First-principles data

[HSEsol] RuSrSi3(100) (I4mm, No. 107), 8.4 Å film: calculated VBM–CBM gap = 0.0 eV
[HSE06@PBE] Tl3AsSe3(11-20) (R3m, No. 160), 9.8 Å film: calculated VBM–CBM gap = 1.8 eV; vs measured: bulk Tl3AsSe3 (R3m): band gap = 1.3 eV
[HISS] Ti4CN2 (P1, No. 1): calculated VBM–CBM gap = 0.0 eV
[hybrid DFT (HSE06)] Cd2MgSSe2(11-20) (P3m1, No. 156), 3.9 Å film: calculated VBM–CBM gap = 2.9 eV